Simulation summary

compound; symmetry; system; theory; remark; result
gas-phase reaction NiF2 + H2 → NiHF + HF; -; -; transition-state theory on ωB97M(2)//PBE0-D3(BJ); "not checked against measurements; the saddle lies below the separated products; oxidative addition wasn't searched"; "log10 of the pseudo-first-order rate constant in s⁻¹ at 100 Pa of co-reactant and 200 °C -3.8; log10 of the pseudo-first-order rate constant in s⁻¹ at 100 Pa of co-reactant and 300 °C -2.2; log10 of the pseudo-first-order rate constant in s⁻¹ at 100 Pa of co-reactant and 400 °C -1.2"
bare ruthenium(0001); -; "reaction Ru(PhEt)(Et-chd) → Ru(PhEt)* + Et-chd* (Ru(PhEt)(Et-chd) = (1-ethyl-1,4-cyclohexadiene)(ethylbenzene)ruthenium) at a full inhibitor layer of (dimethylamino)trimethylsilane (bound by SiMe3(NMe2) → SiC5H14N* + ½ H2; 1.9 per nm²), A = 1.57 nm², P = 10 Pa"; transition-state theory on optB88-vdW//r²SCAN+rVV10; "not checked against measurements; a by-product's leaving isn't counted; a spectator ligand has slipped on or left its metal; from a constrained structure, not a true saddle; the inhibitors move aside, over an unknown barrier; with estimated vibrations"; "log10 of the site-normalised net rate (s⁻¹) at 150 °C, parallel reactions not considered -22.7; log10 of the site-normalised net rate (s⁻¹) at 250 °C, parallel reactions not considered -18.4; log10 of the site-normalised net rate (s⁻¹) at 350 °C, parallel reactions not considered -15.5"
bare (100) face of TiN; -; "reaction Mo(PhEt)2 → C16H19Mo* + H* (by C-H scission, on the surface's metal atoms; Mo(PhEt)2 = bis(ethylbenzene)molybdenum), surface cell area 1.16 nm²"; r²SCAN+rVV10; crowded by its periodic images; "C–H separation at the saddle point for the bond that breaks 1.70 Å; lower limit of the transition-state imaginary frequency 463 1/cm; ZPE(TS) − ZPE(separated reactants) -0.18 eV"
gaseous Rh(MeCp)(C2H4); -; name: (ethylene)(methylcyclopentadienyl)rhodium; ωB97X-D3(BJ); -; "min. Rh-C distance (centre to ligand) 2.063 Å; max. central atom-ligand distance d(Rh-C) 2.270 Å; C2H4-Rh-MeCp angle 144 degrees"
zinc-blende GaP; F-43m; interstitial F, charge -1, no free-carrier scattering, 1e20 defects/cm³; r²SCAN + T-matrix and Boltzmann transport; "this method missed its lab check on dopants that give free carriers; the defect's scattering is probably a little low"; "relative reduction in κph (300 K) 54 %; additional thermal resistivity at 300 K 12 m K/kW"
homogeneous gas-phase protolytic reaction between TiI4 and N2H4 producing Ti(NH2NH)I3 and HI; -; -; PBE0-D3(BJ)//ωB97X-D3(BJ); the same calculation in ωB97M-V missed its lab check on activation energies; H(TS) − ΣH(isolated starting reactants) at 298 K for step 1 of 2 on the singlet path -33.6 kJ/mol
amorphous In-Ga-Zn oxide (In:Ga:Zn = 2:2:1); -; O atom (bonded to 2 In, 1 Ga and 1 Zn at 1.94 to 2.22 Å), defect-free, quenched sample 8; r²SCAN with semicore states; "such values missed their lab check; a learned potential made the glass"; ¹⁷O quadrupolar coupling constant C_Q 1.29 MHz
Ge (germanium); #227; under equibiaxial tensile strain in the (110) plane, relaxed along the normal; DFT-r2SCAN; -; smallest elastic wave modulus when biaxially strained by 14% 15.3 GPa
a single Ir adatom on Ag(111); -; -; r²SCAN+rVV10; -; "distance to the closest Ag atom at the energetically most favorable site 2.62 Å; perpendicular height over the clean surface's highest atom, in the most favorable site 1.92 Å; Bader charge at the lowest-energy site -0.24 e; Hirshfeld spin moment (absolute value) of the adsorbed atom at its global-minimum adsorption site 1.66 μB; hcp−fcc hollow-site energy difference 0.013 eV"
cubic yttrium sesquioxide; #206; Va_{Y} center, charge -2, spin 1/2, on the Y site with 6 O at a mean 2.28 Å, about C1 symmetry, nucleus: Y with 6 O at 2.24 to 2.30 Å, 4.37 Å from the atom with the most spin; PBEsol on HSE06 geometries; this charge is never the stable one; N↑ − N↓ in the atom's Voronoi cell 0.001 electrons
gas-phase dissociative electron attachment e⁻ + AlH(NHtBu) → Al(NHtBu) + H⁻; -; -; ωB97M-V//ωB97X-D3(BJ); not checked against measurements; 0 K thermochemical threshold energy 0.86 eV
Σ43 (335)[1-10] symmetric tilt grain boundary in fcc Ir; -; -; RPBE; "not checked against measurements; may depend on the cell's size"; work of separation per unit area 3.54 J m-2
amorphous oxide with a metal composition of In:Ga:Zn = 2:3:1; -; "O atom (neighbours Ga at 1.83 Å (which has 4 O), Zn at 1.96 Å (3 O), In at 2.08 Å (6 O); 3.22 Å from the defect) at an O vacancy (charge +1; the missing O was bonded to 1 In, 1 Ga and 2 Zn; nearest metals Zn at 1.9 Å, Zn at 1.9 Å, Ga at 2.0 Å, In at 2.4 Å and In at 3.3 Å)"; HSE06 on r²SCAN geometries; "a learned potential made the glass; the structure isn't a minimum in HSE06; this form is never the stable one in HSE06"; "s-projected atomic spin population (PAW sphere) 0.007 electrons; p contribution to the atom's net spin in its projector augmented-wave (PAW) sphere 0.042 electrons"
product complex for the gas-phase ligand-exchange reaction NbF5 + AlH(CH3)2 → NbHF4 + Al(CH3)2F; -; spin singlet; PW6B95-D3(BJ)//ωB97X-D3(BJ); not checked against measurements; H_rel (298 K, separated reactants as zero) -153.4 kJ/mol
Si at the Σ3 (112)[1-10] symmetric tilt grain boundary in fcc Al; -; substituting for Al, 1.28 solute atoms per nm²; PBEsol + Landauer transport; "the same calculation in r2SCAN missed its lab check on pure metals' clean boundaries; the solute changed the boundary's structure; may not be converged"; "increase in resistance-area product over the clean boundary -0.021 fΩ m²; area-normalized resistance 0.275 fΩ m²; average reflection probability R 29.1 %; specific Landauer conductance (per unit area) 1.059 ×10¹⁵ S/m²"
alpha-Ga2O3; R-3c; Ta on Ga's site, charge +2; DFT-PBEsol; -; "Ta–O interatomic distance (3 closest O neighbours) 1.92 Å; Ta–O bond-stretching stiffness for each of the 3 O atoms closest to Ta 15.6 eV/Å²; distance from Ta to each of its 4th through 6th closest O neighbors 2.07 Å; k_stretch(Ta–O) for the 4th–6th nearest O 5.3 eV/Å²"
low-density non-crystalline InGaZnO4 (mass density 5.53 g/cm³); -; "In atom (with a share of the trapped electrons; neighbours O at 2.13, 2.15, 2.19 and 2.35 Å; nearest metal In at 3.10 Å; 1.92 Å from the defect) at an O vacancy (charge 0; the missing O was bonded to 2 In and 2 Zn; nearest metals In at 1.6 Å, In at 1.9 Å, Zn at 2.4 Å, Zn at 3.1 Å and Ga at 3.6 Å)"; DFT-r2SCAN; "not checked against measurements; a learned potential made the glass; with the core hole its sign may differ"; "initial-state chemical shift of the In 1s binding energy from its mean in the defect-free film 0.56 eV; initial-state In 1s core-level binding energy shift relative to the same atom in the defect-free structure 0.21 eV"
hydrogenated amorphous silicon, with 10% H (modelled as H12Si108); -; reaction Si-H + HF → Si-F + H2 of one molecule with one Si-H bond, at one 1.49 Å bond picked for a low transition state, with the attacked Si bonded to H at 1.49, H at 1.49, Si at 2.30 and Si at 2.30 Å, and the leaving H to Si at 1.49 Å, the 1st of 2 such; r²SCAN+rVV10; "not checked against measurements; a learned potential made the glass; some cells of the glass have a lower form"; pre-reaction complex (PRC) formation energy from the free gas molecule and the empty glass host -0.42 eV
Ir_3 cluster on the clean m-HfO2(-111) surface; -; prior to any reaction with the substrate; r²SCAN+rVV10; "this method missed its lab check; rests on an intact structure that is metastable against reacting with the surface"; energy of the heaped or upright form less the flat-lying form -0.69 eV
V_O near the interface of an amorphous Al2O3 layer on bixbyite In2O3(001); -; 1.2 Å from interface 1 on the amorphous Al2O3 side; DFT-r2SCAN; "one site in one model; shallow levels aren't counted; a lower structure may be missing"; thermodynamically stable charge state for all Fermi levels in the gap of bixbyite In2O3 2 e
amorphous oxide with a metal composition of In:Ga:Zn = 4:2:3; -; 24 Zn atoms, sample 2, generated by quenching, no defect introduced; DFT-r2SCAN; "not checked against measurements; a learned potential made the glass"; "initial-state Zn 1s core-electron binding energy (CEBE) relative to the mean of all Zn atoms, averaged across the 18 with bonds to 4 O 0.03 eV; initial-state Zn 1s core-electron binding energy (CEBE) relative to the mean of all Zn atoms, averaged across the 6 with bonds to 5 O -0.08 eV"
amorphous oxide with a metal composition of In:Ga:Zn = 1:1:2; -; "O atom (bonded to 2 In and 2 Zn; 3.53 Å from the defect) at an O vacancy holding one H (charge +1; as H on metal; the missing O was bonded to 2 In and 2 Zn; nearest metals Zn at 1.8 Å, In at 2.1 Å, In at 2.3 Å, Zn at 2.5 Å and In at 3.1 Å)"; LAK on r²SCAN geometries; "such values missed their lab check; a learned potential made the glass"; ¹⁷O quadrupolar coupling constant C_Q -3.31 MHz
gas-phase dissociation Nb(NEt2)2⁻ → Nb(NEt2) + NEt2⁻; -; -; ωB97M-V//ωB97X-D3(BJ); not checked against measurements; dissociation energy (T = 0 K) 3.32 eV
single Mg atom on Se-deficient freestanding monolayer 1T-HfSe2, one Se atom removed from the top surface; -; -; HSE06+rVV10 on r²SCAN+rVV10 geometries; the same calculation in r2SCAN+rVV10 missed its lab check; "−ΔE_ads at the most stable site, relative to the free atom 1.70 eV; energy at the global minimum site vs. adatom on the pristine sheet -0.62 eV"
gas-phase reaction CoCp(CO)(OH2) → CoCp(OH2) + CO; -; -; a collision-limit estimate on CCSD(T)//PBE0-D3(BJ); "not checked against measurements; a ground state's spin is unsure; a large T1 diagnostic"; "common logarithm of an upper bound on the high-pressure-limit rate constant in s⁻¹ at 200 °C 2.5; common logarithm of an upper bound on the high-pressure-limit rate constant in s⁻¹ at 300 °C 5.1; common logarithm of an upper bound on the high-pressure-limit rate constant in s⁻¹ at 400 °C 6.9"
gas-phase reaction WO2Cl2 + SiH4 → WO2HCl + SiH3Cl; -; -; PBE0-D3(BJ); not checked against measurements; "enthalpy of reaction at 298 K 43.8 kJ/mol; reaction entropy at 298 K and 1 bar 23 J/(mol K)"
one F atom filling a monovacancy 4.1 Å beneath the Cu(111) surface; -; -; rev-vdW-DF2; this method missed its lab check on pure metals; ΔE for host + HF(g) → host with F replacing one Cu + ½ H2(g) + Cu(s) 1.81 eV
SrMgIn3; #119; relaxed using the r2SCAN functional; DFT-HSE06; -; mean Fermi velocity vF 10.3 ×10⁵ m/s
the second transition state in the aqueous cleavage of the Si-O bond of Si(OH)2-O in the ring Si(OH)2O(SiH2O) (a cluster model of strained SiO2) by H3PO4; -; "3 further explicit waters, etchant at 1 mol/L, associative path; at this point: H transfer"; ωB97M-V/SMD//B3LYP-D4; a structure keeps a stray imaginary mode; "Si-O Wiberg bond order (bond to the leaving group) 0.54; intrinsic atomic orbital partial charge on the central silicon atom 1.87 e; IAO partial charge of the leaving oxygen atom -1.07 e"
HfO2:Cd (Pca2₁, 9.38% cation-site substitution, 4.69% of O sites vacant for charge balance); -; fully relaxed, one Hf29Cd3O61 special quasirandom structure (SQS), single-domain, x_1 along the long axis and x_3 along P, with P referenced to fluorite; DFT-PBEsol; not checked against measurements; "elastic modulus C11 338 GPa; elastic modulus C22 352 GPa; elastic modulus C33 352 GPa; elastic modulus C23 127 GPa; elastic modulus C13 120 GPa; elastic modulus C12 143 GPa"
otherwise H-covered Si(110); -; "reaction SiH3* + H* → SiH2* + H2(g) (elimination from an adsorbed fragment; the group's H leaves with the other site's H) at two bonded surface atoms (Si-SiH3 and Si-H), 1.25 nm² cell"; r²SCAN+rVV10; -; "TS distance between the two H atoms that become bonded 0.82 Å; TS bond length of the shorter of the two Si–H bonds that are cleaved 2.14 Å; TS bond length of the longer of the two Si–H bonds that are cleaved 2.24 Å; lower bound on the TS imaginary frequency 311 1/cm"
Nb5Ni4P4; #87; relaxed using the r2SCAN functional; r²SCAN + SOC; -; mean Fermi velocity vF 2.74 ×10⁵ m/s